Calculated properties

an independent-particle absorption spectrum (r2SCAN+U) run on spinel Cu₂GeO₄ finished: maximum theoretical power conversion efficiency (PCE) of a solar absorber layer 100 nm thick = 10.9 %